DFT results

α-Ti (r²SCAN geometry) was studied in PBEsol (remark: the lattice has imaginary phonons at 295 K in one or more functionals), where its ballistic conductance per area (across the (0001) plane) equals 0.712 ×10¹⁵ S/m², its ballistic conductance per area (across the (10-10) plane) equals 0.616 ×10¹⁵ S/m², its ballistic conductance per area (across the (11-20) plane) equals 0.636 ×10¹⁵ S/m² and its ballistic conductance per area (across the (10-11) plane) equals 0.643 ×10¹⁵ S/m². C14 Os2Y (space group No. 194) (r²SCAN geometry) was studied in PBEsol, where its ballistic conductance per area (across the (0001) plane) equals 0.831 ×10¹⁵ S/m², its ballistic conductance per area (across the (10-10) plane) equals 0.620 ×10¹⁵ S/m², its ballistic conductance per area (across the (11-20) plane) equals 0.630 ×10¹⁵ S/m² and its ballistic conductance per area (across the (10-11) plane) equals 0.721 ×10¹⁵ S/m². SiZr2 (space group No. 140) (r²SCAN geometry) was studied in r2SCAN, where its ballistic conductance per area (across the (001) plane) equals 0.524 ×10¹⁵ S/m², its ballistic conductance per area (across the (100) plane) equals 0.295 ×10¹⁵ S/m², its ballistic conductance per area (across the (110) plane) equals 0.291 ×10¹⁵ S/m², its ballistic conductance per area (across the (101) plane) equals 0.460 ×10¹⁵ S/m² and its ballistic conductance per area (across the (111) plane) equals 0.422 ×10¹⁵ S/m². Within r2SCAN, fcc Ir (space group Fm-3m) (r2SCAN structure) is found to have a ballistic conductance per area (across the (001) plane) of 2.02 ×10¹⁵ S/m², a ballistic conductance per area (across the (110) plane) of 2.01 ×10¹⁵ S/m² and a ballistic conductance per area (across the (111) plane) of 1.89 ×10¹⁵ S/m². AuCuSn (space group No. 139) was studied in LAK (remark: not checked against measurements), where its ballistic conductance per area (across the (001) plane) equals 0.504 ×10¹⁵ S/m², its ballistic conductance per area (across the (100) plane) equals 0.751 ×10¹⁵ S/m², its ballistic conductance per area (across the (110) plane) equals 0.718 ×10¹⁵ S/m², its ballistic conductance per area (across the (101) plane) equals 0.750 ×10¹⁵ S/m², its ballistic conductance per area (across the (111) plane) equals 0.719 ×10¹⁵ S/m² and its ballistic conductance per area (mean over all planes) equals 0.678 ×10¹⁵ S/m². ScCuGe (space group P-62m) (r2SCAN structure) was studied in r2SCAN, where its ballistic conductance per area (across the (0001) plane) equals 0.182 ×10¹⁵ S/m², its ballistic conductance per area (across the (10-10) plane) equals 0.102 ×10¹⁵ S/m², its ballistic conductance per area (across the (11-20) plane) equals 0.0986 ×10¹⁵ S/m² and its ballistic conductance per area (across the (10-11) plane) equals 0.163 ×10¹⁵ S/m². CrGa4 (space group No. 229) (r²SCAN geometry) was studied in r2SCAN+SOC, where its ballistic conductance per area (across the (001) plane) equals 0.0679 ×10¹⁵ S/m², its ballistic conductance per area (across the (110) plane) equals 0.0681 ×10¹⁵ S/m² and its ballistic conductance per area (across the (111) plane) equals 0.0700 ×10¹⁵ S/m². BCo (space group No. 62) (crystal structure from r²SCAN, cell edges b, c, a in order of increasing length) was studied in r2SCAN (remark: it has a gap, or nearly one, in some functional, so may be no metal), where its ballistic conductance per area (across the (001) plane) equals 0.0525 ×10¹⁵ S/m², its ballistic conductance per area (across the (100) plane) equals 0.0552 ×10¹⁵ S/m², its ballistic conductance per area (across the (010) plane) equals 0.0544 ×10¹⁵ S/m², its ballistic conductance per area (across the (110) plane) equals 0.0543 ×10¹⁵ S/m², its ballistic conductance per area (across the (101) plane) equals 0.0554 ×10¹⁵ S/m² and its ballistic conductance per area (across the (011) plane) equals 0.0564 ×10¹⁵ S/m². CsCu4Se3 (space group No. 123) (r²SCAN geometry) was studied in HSE06, where its ballistic conductance per area (across the (001) plane) equals 0.0720 ×10¹⁵ S/m², its ballistic conductance per area (across the (100) plane) equals 0.274 ×10¹⁵ S/m², its ballistic conductance per area (across the (110) plane) equals 0.269 ×10¹⁵ S/m², its ballistic conductance per area (across the (101) plane) equals 0.261 ×10¹⁵ S/m² and its ballistic conductance per area (across the (111) plane) equals 0.262 ×10¹⁵ S/m². CaPtSb (space group No. 62) (r2SCAN-relaxed structure, b < a < c) was studied in r2SCAN, where its ballistic conductance per area (across the (111) plane) equals 0.439 ×10¹⁵ S/m². Within RPBE, LiCu2Ge (space group Fm-3m) (remark: not checked against measurements) is found to have a ballistic conductance per area (across the (001) plane) of 0.775 ×10¹⁵ S/m², a ballistic conductance per area (across the (110) plane) of 0.749 ×10¹⁵ S/m², a ballistic conductance per area (across the (111) plane) of 0.762 ×10¹⁵ S/m² and a ballistic conductance per area (mean over all planes) of 0.761 ×10¹⁵ S/m². As7Ca2Ni12 (space group No. 174) (r²SCAN geometry) was studied in PBEsol, where its ballistic conductance per area (across the (0001) plane) equals 0.606 ×10¹⁵ S/m², its ballistic conductance per area (across the (10-10) plane) equals 0.316 ×10¹⁵ S/m², its ballistic conductance per area (across the (11-20) plane) equals 0.313 ×10¹⁵ S/m² and its ballistic conductance per area (across the (10-11) plane) equals 0.566 ×10¹⁵ S/m².